First-principles data

V_O–2F complex near the interface of a-SiO2 on a-InGaZnO4, 6.4 Å into the amorphous InGaZnO4 from interface 1
functional: r2SCAN
remark: one site in one model; shallow levels aren't counted
only stable charge state within the gap of amorphous InGaZnO4: 0.00 e

H interstitial near the amorphous Al2O3/amorphous InGaZnO4 interface, 0.8 Å into the amorphous InGaZnO4 from interface 1, bonded to 1 O at charge +1, bonded to 1 Ga + 1 Zn at charge -1
functional: HISS
remark: one site in one model; shallow levels aren't counted
only stable charge state within the gap of amorphous InGaZnO4: 1 e

an O vacancy near the interface of amorphous HfO2 on amorphous InGaZnO4, 4.0 Å into the amorphous InGaZnO4 from interface 1, at a site bonded to 3 Ga
functional: r2SCAN
remark: one site in one model; shallow levels aren't counted; includes a wider rearrangement of the stack; a lower structure may be missing
only stable charge state within the gap of amorphous InGaZnO4: 2 e